First-principles data

| compound | system | functional | remark | result |
|---|---|---|---|---|
| a-InGaZnO₄ obtained at a quenching rate of 3 K ps⁻¹ | O atom (neighbours Zn at 1.87 Å (which has 4 O), Ga at 1.93 Å (5 O), In at 2.09 Å (5 O)), defect-free, quenched sample 5 | r2SCAN ΔSCF | not checked against measurements; a learned potential made the glass | core-level O 1s binding-energy shift (relative to its element's mean in the defect-free film) -0.35 eV |
| Si(111) slab with every first-layer Si terminated by a single CH₃ | O atom (in CO2; bonded to C, and to Si of the surface) of reacted CO2 (turned into C2H3O2 (with CH3 from the slab, on Si)), coverage 0.87 per nm² | HSE06 ΔSCF on r2SCAN+rVV10 geometries | not checked against measurements; other products may be lower | core-level O 1s binding-energy shift (relative to O bonded to C in gaseous CO2) -4.83 eV |